double perovskite Ba2CdTeO6, (110) facet, 8.8 Å slab by HSE06 -> specific surface energy 1.02 J/m²
TaV2Co5 [#139], (100) facet, 5.4 Å slab by MACE-MPA-0 (machine-learned potential) -> specific surface energy 2.57 J/m²
Ir2NiO6 [P42/mnm], (100) surface, 4.4 Å film by PET-OMat-S (machine-learned potential) -> specific surface energy 1.55 J/m²
PtAu3 [#47], (110) facet, 7.0 Å slab by r2SCAN+SOC -> specific surface energy 1.10 J/m²
EuCuGa3 [#107], (100) facet, 6.3 Å slab by HSE06 (remark: not the ground state; doubtful: it includes the strain energy of another functional's geometry) -> specific surface energy 0.98 J/m²
Sr2PtIn6 [P-3m1], (10-10) surface, 11.2 Å film by PBEsol -> specific surface energy 0.56 J/m²
BaIn4Ge2 [#136], (001) facet, 4.5 Å slab by r2SCAN -> specific surface energy 0.46 J/m²
TaPt [#51], (001) facet, 19.9 Å slab by rev-vdW-DF2 (remark: doubtful: it includes the strain energy of another functional's geometry) -> specific surface energy 2.74 J/m²
AgAl3 [#129], (110) facet, 8.1 Å slab by mBEEF (remark: doubtful: it includes the strain energy of another functional's geometry) -> specific surface energy 1.01 J/m²
YNiCuSi2 [#119], (100) facet, 11.8 Å slab by PET-OMat-S (machine-learned potential) -> specific surface energy 1.65 J/m²
FePt2 [#141], (001) facet, 5.7 Å slab by HISS (remark: doubtful: it includes the strain energy of another functional's geometry) -> specific surface energy 2.19 J/m²
LaCuRhGe2 [I-4m2], (100) surface, 8.4 Å film by N12 (remark: doubtful: it includes the strain energy of another functional's geometry) -> specific surface energy 1.30 J/m²
B4P2AsSb [Cm], (010) surface, 6.7 Å film by PET-MAD-S 1.6 (machine-learned potential) -> specific surface energy 1.58 J/m²
Y4CuIn [#11], (110) facet, 8.3 Å slab by r2SCAN (remark: doubtful: the cells may differ in a second way, such as a distortion that only some of them made, so their differences needn't come from the stated change) -> specific surface energy 1.12 J/m²
cadmium cyanamide [#166], (11-20) facet, 12.3 Å slab by r2SCAN -> specific surface energy 0.57 J/m²
AgAl [#129], (100) facet, 4.3 Å slab by r2SCAN -> specific surface energy 1.09 J/m²
Mg3La [#194], (0001) facet, 10.5 Å slab by sX-LDA (remark: doubtful: it includes the strain energy of another functional's geometry) -> specific surface energy 0.82 J/m²
TaCo [#63], (010) facet, 12.4 Å slab by PBEsol -> specific surface energy 3.02 J/m²
Nb3W4Mo [#99], (110) facet, 6.7 Å slab by r2SCAN+D3(BJ)-ATM+SOC (remark: doubtful: it includes the strain energy of another functional's geometry) -> specific surface energy 3.35 J/m²
magnesium hafnate [#148], (10-11) facet, 8.7 Å slab by r2SCAN+D3(BJ) -> specific surface energy 1.91 J/m²
Sc5Ag4Zn [#123], (110) facet, 7.2 Å slab by HISS (remark: doubtful: it includes the strain energy of another functional's geometry) -> specific surface energy 1.34 J/m²
BaAu2GaAl [#119], (100) facet, 4.5 Å slab by r2SCAN -> specific surface energy 0.89 J/m²
B2 ErZn [#221], (110) facet, 5.0 Å slab by MACE-MPA-0 (machine-learned potential) -> specific surface energy 1.04 J/m²
YNi4Sn6 [#121], (001) facet, 13.9 Å slab by LDA (remark: doubtful: it includes the strain energy of another functional's geometry) -> specific surface energy 0.96 J/m²
HfZr2Zn3 [#123], (110) facet, 7.0 Å slab by PBEsol -> specific surface energy 1.90 J/m²
Tl2HgBr4 [#12], (001) facet, 7.4 Å slab by PET-MAD-S 1.6 (machine-learned potential) -> specific surface energy 0.08 J/m²
Ir2Pt [#139], (100) facet, 9.6 Å slab by optB86b-vdW (remark: doubtful: it includes the strain energy of another functional's geometry) -> specific surface energy 2.99 J/m²
Ba6IrPt [#148], (11-20) facet, 11.4 Å slab by r2SCAN -> specific surface energy 0.47 J/m²
LiBa2AgP2 [#187], (11-20) facet, 8.9 Å slab by r2SCAN -> specific surface energy 0.77 J/m²
IrIn [#12], (100) facet, 6.5 Å slab by HSE06 (remark: doubtful: it includes the strain energy of another functional's geometry) -> specific surface energy 1.09 J/m²
SnTiO3 [#11], (010) facet, 3.7 Å slab by PBEsol+U (remark: doubtful: it includes the strain energy of another functional's geometry) -> specific surface energy 0.52 J/m²
BaNiGe [#62], (100) facet, 8.8 Å slab by r2SCAN -> specific surface energy 0.78 J/m²